Si-I, tantalum at an interstitial site, charge +1, spin 1, about C3v symmetry, nucleus: Si with 4 Si at 2.33 to 2.44 Å and 1 Ta at 2.49 Å, 2.49 Å from the atom with the most spin, mean of 3 alike by r2SCAN on HSE06 geometries (remark: the ground state is unsure; sensitive to the k-mesh) → integrated spin magnetization in the atom's Voronoi volume 0.046 electrons
4H-SiC in P63mc, boron-on-carbon substitution, 4H polytype, charge +1, spin 1, on the quasi-cubic site of C, about Cs symmetry, nucleus: Si with 4 C at 1.88 to 1.90 Å, 4.77 Å from the atom with the most spin, mean of 2 alike by r2SCAN on HSE06 geometries (remark: the ground state is unsure) → integrated spin magnetization in the atom's Voronoi volume 0.011 electrons
polar orthorhombic HfO2 in Pca21, hafnium vacancy, charge -3, spin 1/2, about C1 symmetry, nucleus: Hf with 7 O at 2.00 to 2.31 Å, 4.15 Å from the atom with the most spin by HSE06 hybrid DFT (remark: this charge is never the stable one; the electron may be partly the host's own) → integrated spin magnetization in the atom's Voronoi volume 0.007 electrons, atomic p spin population ρ_p (PAW sphere) 0.002 electrons, d-orbital spin population in the atom's PAW sphere 0.004 electrons